Calculated properties

ruthenium(III) iodide (space group Pmmn); optB88-vdW//rev-vdW-DF2 (remark: not checked against measurements); enthalpy of formation at 298 K from solid Ru and I2 gas at 1 bar (harmonic approximation): -0.409 eV atom⁻¹
alpha-aluminum hydride; r2SCAN+rVV10//rev-vdW-DF2 (remark: not checked against measurements); enthalpy of formation at 298 K from solid Al and H$_{2}$ gas at 1 bar (harmonic approximation): -0.054 eV atom⁻¹
Hf5Si4 (space group P41212); RPBE//rev-vdW-DF2; formation enthalpy at 298 K including harmonic vibrational contributions: -0.774 eV atom⁻¹
Fe3C-type Pd$_{3}$Si; RPBE//rev-vdW-DF2 (remark: counts from a falsely ferromagnetic state of an element); formation enthalpy at 298 K including harmonic vibrational contributions: -0.594 eV atom⁻¹
titanium bromide (Ti$_{7}$Br$_{16}$) (space group Pnnm); RPBE//rev-vdW-DF2 (remark: not checked against measurements; has imaginary modes; open d shells are described poorly without a U); enthalpy of formation at 298 K from solid Ti and Br$_{2}$ gas at 1 bar (harmonic approximation): -1.093 eV atom⁻¹
corundum V2O3 (space group R-3c); RPBE//rev-vdW-DF2 (remark: not checked against measurements; open d shells are described poorly without a U); enthalpy of formation at 298 K from solid V and O$_{2}$ gas at 1 bar (harmonic approximation): -2.071 eV atom⁻¹
rhodium dioxide (space group P4$_{2}$/mnm); rev-vdW-DF2 (remark: not checked against measurements; open d shells are described poorly without a U); enthalpy of formation at 298 K from solid Rh and O$_{2}$ gas at 1 bar (harmonic approximation): -0.925 eV atom⁻¹
Sc2C (space group P-3m1); rev-vdW-DF2 (remark: not checked against measurements); formation enthalpy at 298 K including harmonic vibrational contributions: -0.506 eV atom⁻¹
Hf-Al compound Hf$_{2}$Al (space group I4/mcm); r2SCAN+rVV10//rev-vdW-DF2; formation enthalpy at 298 K including harmonic vibrational contributions: -0.307 eV atom⁻¹
Pt3Al (space group P4/mbm); rev-vdW-DF2; formation enthalpy at 298 K including harmonic vibrational contributions: -0.697 eV atom⁻¹
B1 tantalum carbide; RPBE//rev-vdW-DF2 (remark: not checked against measurements); formation enthalpy at 298 K including harmonic vibrational contributions: -0.599 eV atom⁻¹
NiB (space group Cmcm); RPBE//rev-vdW-DF2 (remark: not checked against measurements); formation enthalpy at 298 K including harmonic vibrational contributions: -0.239 eV atom⁻¹
B2 ScZn (space group Pm$\bar{3}$m); r2SCAN+rVV10//rev-vdW-DF2 (remark: not checked against measurements; counts from a magnetic state of an element, which rev-vdW-DF2 finds nonmagnetic); formation enthalpy at 298 K including harmonic vibrational contributions: -0.419 eV atom⁻¹
tantalum dioxide (space group I4$_{1}$/a); rev-vdW-DF2 (remark: not checked against measurements); enthalpy of formation at 298 K from solid Ta and O$_{2}$ gas at 1 bar (harmonic approximation): -2.741 eV atom⁻¹
vanadium phosphide (V$_{3}$P) (space group P4$_{2}$/n); r2SCAN+rVV10//rev-vdW-DF2 (remark: not checked against measurements); enthalpy of formation at 298 K from solid V and black phosphorus (harmonic approximation): -0.746 eV atom⁻¹
molybdenum phosphide (Mo$_{4}$P$_{3}$) (space group Pnma); rev-vdW-DF2 (remark: not checked against measurements); enthalpy of formation at 298 K from solid Mo and black phosphorus (harmonic approximation): -0.568 eV atom⁻¹
alpha-diplatinum silicide; optB88-vdW//rev-vdW-DF2; formation enthalpy at 298 K including harmonic vibrational contributions: -0.639 eV atom⁻¹
zinc-blende boron phosphide (space group F$\bar{4}$3m); RPBE//rev-vdW-DF2 (remark: not checked against measurements); heat of formation at 298 K from α-rhombohedral boron and black phosphorus, with harmonic phonons: -0.420 eV atom⁻¹
MnP-type WP (space group Pnma); optB88-vdW//rev-vdW-DF2 (remark: not checked against measurements); enthalpy of formation at 298 K from solid W and black phosphorus (harmonic approximation): -0.341 eV atom⁻¹
aluminum chloride (space group C2/m); r2SCAN+rVV10//rev-vdW-DF2 (remark: not checked against measurements); enthalpy of formation at 298 K from solid Al and Cl$_{2}$ gas at 1 bar (harmonic approximation): -1.839 eV atom⁻¹
CdI2-type cobalt(II) bromide; RPBE//rev-vdW-DF2 (remark: not checked against measurements; open d shells are described poorly without a U); enthalpy of formation at 298 K from solid Co and Br$_{2}$ gas at 1 bar (harmonic approximation): -0.306 eV atom⁻¹
Ir2Si (space group Pnma); RPBE//rev-vdW-DF2; formation enthalpy at 298 K including harmonic vibrational contributions: -0.455 eV atom⁻¹
orthorhombic ruthenium diboride; optB88-vdW//rev-vdW-DF2 (remark: not checked against measurements; has imaginary modes); formation enthalpy at 298 K including harmonic vibrational contributions: -0.258 eV atom⁻¹
B33 ZrAl; RPBE//rev-vdW-DF2; formation enthalpy at 298 K including harmonic vibrational contributions: -0.468 eV atom⁻¹
tantalum nitride (Ta$_{4}$N$_{5}$) (space group I4/m); RPBE//rev-vdW-DF2 (remark: not checked against measurements); enthalpy of formation at 298 K from solid Ta and N$_{2}$ gas at 1 bar (harmonic approximation): -0.895 eV atom⁻¹
TiBr3 (space group R-3); RPBE//rev-vdW-DF2 (remark: not checked against measurements; has imaginary modes; open d shells are described poorly without a U); enthalpy of formation at 298 K from solid Ti and Br$_{2}$ gas at 1 bar (harmonic approximation): -1.164 eV atom⁻¹
rhombohedral B$_{13}$C$_{2}$; r2SCAN+rVV10//rev-vdW-DF2 (remark: not checked against measurements); formation enthalpy at 298 K including harmonic vibrational contributions: -0.099 eV atom⁻¹
hexagonal zirconium monophosphide (space group P6$_{3}$/mmc); rev-vdW-DF2 (remark: not checked against measurements); enthalpy of formation at 298 K from solid Zr and black phosphorus (harmonic approximation): -1.458 eV atom⁻¹
tungsten diphosphide (space group Cmc2$_{1}$); rev-vdW-DF2 (remark: not checked against measurements); enthalpy of formation at 298 K from solid W and black phosphorus (harmonic approximation): -0.410 eV atom⁻¹
Mo-Al compound MoAl$_{5}$ (space group P6$_{3}$22); optB88-vdW//rev-vdW-DF2; formation enthalpy at 298 K including harmonic vibrational contributions: -0.232 eV atom⁻¹
skutterudite nickel triphosphide; r2SCAN+rVV10//rev-vdW-DF2 (remark: not checked against measurements); enthalpy of formation at 298 K from solid Ni and black phosphorus (harmonic approximation): -0.345 eV atom⁻¹
VCl5 (space group P-1); RPBE//rev-vdW-DF2 (remark: not checked against measurements; has imaginary modes); enthalpy of formation at 298 K from solid V and Cl$_{2}$ gas at 1 bar (harmonic approximation): -0.879 eV atom⁻¹